According to r²SCAN, ordered InBr₀.₇₅Cl₀.₂₅ (space group Cm, #8) has a mean distance from Br to its 5 nearest neighbours of 3.212 Å and a mean distance from Cl to its 5 nearest neighbours of 3.185 Å.